DFT results

## MoRu₂Ge (P4/mmm)
r²SCAN results
size of the Mo NMR quadrupolar coupling CQ: 2.97 MHz
highest pure quadrupole resonance frequency of molybdenum: 0.891 MHz
electric field gradient Vzz at Ge: -4.38 ×10²¹ V/m²
EFG asymmetry (Ge): 0.00
size of the Ge NMR quadrupolar coupling CQ: 20.8 MHz
highest pure quadrupole resonance frequency of germanium: 3.46 MHz

## Pt₃CrV (C2/c)
r²SCAN results
size of the Cr NMR quadrupolar coupling CQ: 3.51 MHz
highest pure quadrupole resonance frequency of chromium: 1.92 MHz